Simulation summary

When LiTe (#132) is calculated with r2SCAN, the E_f is -0.73 eV atom⁻¹.
We ran r2SCAN+rVV10 on GaThI (#164) and found that its E_f is -1.04 eV atom⁻¹.
We ran vdW-DF3-opt2 on P2Se3 (#8) and found that its E_f is 0.02 eV atom⁻¹.
We ran r2SCAN+rVV10 on Ag3FeCl6 (#14) and found that its mean atomic volume is 21.0 Å³/atom.
We ran r2SCAN+D4 on S2I (Pban) and found that its mean atomic volume is 40.5 Å³/atom.
We ran r2SCAN+U+rVV10 on MnSb2F12 (#2) and found that its largest local moment is 4.28 μB, its μ_0M_s is 0.00 T and its lowest energy among non-FM spin configurations, referenced to FM is -2 meV per magnetic atom.
When CuBeInS3 (#9) is calculated with HSE06, on the structure from r2SCAN, of the electrons alone, at long wavelengths, the HSE06 refractive index is 2.476 and the birefringence Δn calculated with HSE06 is 0.019.
We ran PBE on CeCuGa (#189) and found that its largest local moment is 0.53 μB, its μ_0M_s is 0.00 T, its abs(P(EF)) is 0.0 % and its lowest energy among non-FM spin configurations, referenced to FM is -3 meV per magnetic atom.
We ran r2SCAN on EuPt3B (Fd-3m) and found that its E_f is -0.50 eV atom⁻¹.
We ran r2SCAN on Pa2FeSi3 (Imm2) and found that its D_calc is 9.17 g/cc, its E_hull (compound itself excluded from the hull) is 9 meV/atom, its cohesive energy of the solid is 5.76 eV atom⁻¹ and its D(EF) is 0.88 per eV per atom.
When TaO(PO4) (#85) (temperature: 1200) is calculated with PET-MAD, by classical dynamics at 300 K, the linear CTE at 300 K (MD, universal potential) is 6.4 ppm/K.
We ran r2SCAN on Ni7O8 (#225) and found that its total magnetic moment per atom is 0.00 μ_B/atom.
We ran PBE on Rb3Tl3Cr2Se6 (#189) and found that its computed electronic band gap is 0.83 eV.
We ran r2SCAN on LuOsBe (#194) and found that its computed electronic band gap is 0.00 eV.
When LiTaRhIn (#216) is calculated with HSE06, the computed electronic band gap is 1.60 eV.
We ran r2SCAN on BaRuPtAs2 (#139) and found that its E_f is -0.80 eV atom⁻¹.
We ran r2SCAN on Mg2C3 (#12) and found that its total magnetic moment per atom is 0.00 μ_B/atom.
When YNi3ZnAl (#10) is calculated with r2SCAN, the E_f is -0.49 eV atom⁻¹.
When BaYCo4P4 (#123) is calculated with r2SCAN (remark: the magnetic order is undecided), the largest local moment is 0.76 μB, the μ_0M_s is 0.22 T, the abs(P(EF)) is 9 % and the lowest energy among non-FM spin configurations, referenced to FM is 0.0 meV per magnetic atom.
We ran r2SCAN+rVV10 on TlInSi2Se6 (#1) and found that its total magnetic moment per atom is 0.00 μ_B/atom.
We ran r2SCAN+rVV10 on NiCrO3 (#161) and found that its total magnetic moment per atom is 0.80 μ_B/atom.
We ran r2SCAN on RbCd4As3 (R-3m) and found that its B0 is 39 GPa.
When Mn2TeO6 (#163) is calculated with r2SCAN, the largest local moment is 4.21 μB, the μ_0M_s is 0.00 T and the lowest energy among non-FM spin configurations, referenced to FM is -8 meV per magnetic atom.
When Ba4Ru3O10 (#64) is calculated with r2SCAN, the mean atomic volume is 14.8 Å³/atom.